InGa2As2Sb (I-4m2); LDA; calculated band-gap energy: 0.00 eV